Simulation summary

When Ba6PtAg (space group Amm2) is calculated with r²SCAN+D3(BJ), the formation energy per atom is -0.28 eV per atom. We ran DFT-PBEsol on Sr2Y2O5 (space group C2/m) and found that its formation energy per atom is -3.24 eV per atom. We ran DFT-HSE06 on GaAlPSb (space group I212121) and found that its formation energy per atom is -0.37 eV per atom. We ran WC on Au2ZnAsS4 (space group I-42m) (remark: doubtful: it includes the strain energy of another functional's geometry) and found that its formation energy per atom is -0.02 eV per atom.